{"formula": "MgIn₂Ga₆", "sg": "P6/mmm", "xc": "r2SCAN", "unscreened plasma energy of the conduction electrons [eV]": 6.90, "lowest bare plasma energy over all polarisations [eV]": 6.75, "lowest volume plasmon energy E_p [eV]": 12.81, "plasmonic quality factor −ε_1/ε_2 at 633 nm": 0.45, "opaque-surface solar absorptance α_sol [%]": 23, "T_vis of a 10 nm film [%]": 11}
{"formula": "Pd15ZnBi4", "sg": "P4/mmm", "xc": "r2SCAN", "color coordinate L*": 85, "color coordinate a*": 0.00, "b*": 2, "C* value in CIELAB color space": 2}
{"formula": "Ag₂Sn₃I₈", "sg": "C2/m", "xc": "r2SCAN+rVV10", "electric field gradient V_zz at Ag [×10²¹ V/m²]": 12.8, "EFG asymmetry (Ag)": 0.02}
{"formula": "SrNi2Ge", "sg": "P63/mmc", "xc": "r2SCAN", "distance between the nearest nickel and germanium atoms [angstrom]": 2.39, "distance between the nearest strontium and nickel atoms [angstrom]": 2.97}
{"formula": "Hf₂CrB₆", "sg": "P6/mmm", "xc": "r2SCAN", "color coordinate L*": 73, "color coordinate a*": 1, "b*": -1, "C* value in CIELAB color space": 1}
{"formula": "CaLaPd5P2", "sg": "P4/mmm", "xc": "r2SCAN", "intraband plasma frequency [eV]": 3.14, "rms Fermi velocity ⟨v_F²⟩^(1/2) [×10⁵ m/s]": 6.10, "interconnect figure of merit ρλ [×10⁻¹⁶ Ω m²]": 31.2, "smallest intraband plasma frequency [eV]": 2.27, "plasma frequency along the direction where it is highest [eV]": 3.49, "resistivity × MFP along the best axis [×10⁻¹⁶ Ω m²]": 25.6}
{"formula": "EuYTl₂", "sg": "P4/mmm", "case": "Eu-151 Moessbauer spectrometry", "xc": "r2SCAN", "Eu isomer shift δ (vs. EuF₃) [mm/s]": -9.2, "electric quadrupole interaction parameter eQV_zz for europium [mm/s]": -4.82, "electric field gradient V_zz at Eu [×10²¹ V/m²]": -3.83, "EFG asymmetry (Eu)": 0.00}
{"formula": "Zn₃Cr₄(PO₄)₆", "sg": "P1̄", "xc": "r2SCAN+U", "bulk modulus B [GPa]": 145}